Task: estimate the HSE06-D3(BJ)//r2SCAN+rVV10 result for the reaction GaBr* + 2 F* → Ga vacancy + GaF2Br(g) at a top Ga atom (originally bonded to 6 F) on six-coordinated surface site of GaF₃(011̄2) (2.01 nm² cell) (remark: not checked against measurements).
Answer: E_des of the etch product 3.93 eV